Calculated properties

Task: estimate the rVV10 result for a substitutional bismuth impurity at the molybdenum site (site 1 of 2) in TaWMo2Se8 (Cm, #8) (1 out of 4).
Answer: density of states within about 0.4 eV of the Fermi level 0.518 states/eV per atom

Q: What does SevenNet-l3i5 (machine-learned potential) give for a substitutional boron impurity at the nitrogen site (next to 2 Nb and 4 Ti) in Ti3Nb2C2N3 (I4/mmm, #139) (1 out of 15)?
A: The substitution energy is 1.59 eV.

Q: What does N12 give for the (100) face of Nb2Fe (I4/mmm, #139) (4.7 Å thick film)?
A: The calculated band gap is 0.00 eV.

Q: What does PBEsol give for the (001) face of IrSbP (P2_1/c, #14) (8.6 Å thick film)?
A: The work function is 4.74 eV.

Task: estimate the r2SCAN result for a substitutional chlorine impurity at the selenium site in a sheet of VSe2 (vanadium(IV) selenide) (1 out of 24).
Answer: net spin moment of the cell 12.99 μB and largest spin moment on one atom 1.359 μB

Q: What does vdW-DF give for the (10-10) face of Y3Zn2Ga (P-3m1, #164) (8.6 Å thick film)?
A: The density of states within about 0.2 eV of the Fermi level is 1.069 states/eV per atom.

Task: estimate the MACE-MPA-0 (machine-learned potential) result for the neutral tin vacancy in Cs2Sn2O3 (R-3m, #166) (28-atom supercell, referenced to the pure elements).
Answer: formation energy 2.04 eV

Task: estimate the MEAM (force field) result for the (110) face of CoNi3 (P4/mmm, #123) (6.9 Å thick film).
Answer: surface energy 1.95 J/m2